According to phonons alone in r2SCAN, at 300 K, Ni3PdZn4 (I4/mmm, No. 139) has an electronic mean free path ℓ at T = 300 K calculated with r²SCAN of 26.8 nm. At the DFT-r2SCAN level, SrAlTh2TaO9 (P21) shows a ρ of 8.77 g/cm³, a formation energy with respect to competing phases of 119 meV atom⁻¹ and a cohesive energy of the solid of 7.21 eV atom⁻¹. According to DFT-r2SCAN, Sr2Bi2CuTi3O12(201) surface (C2, No. 5) (remark: may be polar) has a surface energy σ of 0.97 J m-2. According to r2SCAN+rVV10, Tl2CaSe2 (R-3m, No. 166) has a volume of 29.7 Å3/atom. At the Meep, on r2SCAN level, TaAu (P4/nmm, No. 129) shows a polarization extinction ratio (PER) of the wire grid at 365 nm of 33.8 dB and a transmittance of the wire-grid polariser at a wavelength of 365 nm of 65 %. At the DFT-r2SCAN level, ZrO2 (Pbcn, No. 60) shows a ρ of 5.48 g/cm³ and a cohesive energy of the solid of 7.49 eV atom⁻¹. When ZrO2 (monoclinic, P21/c) is measured, the density is 5.7 g/cm³ and the cohesive energy is 7.63 eV per atom (atomization enthalpy at 298 K, thermochemical cycle). At the r2SCAN+rVV10 level, Rb4Cd7In3Sb13 (R3m, No. 160) shows a calculated E_g of 0.79 eV. According to r2SCAN+rVV10, GeAs4Se8 (F-43m) has a magnetic moment of 0.00 μB per atom.